DFT results

Formula  Symmetry  System  Method  Result  experiment
stannite Cu2ZnGeS4  I-42m  Sn substituting for Zn, 1 in 4  r²SCAN  substitution energy 2.35 eV  -
HgSe (mercury(II) selenide)  Pmmn  (100) facet, 6.5 Å film  HSE06  VBM depth below vacuum 6.02 eV  HgSe (F-43m): ionisation energy = 5.8 eV (photoelectric threshold)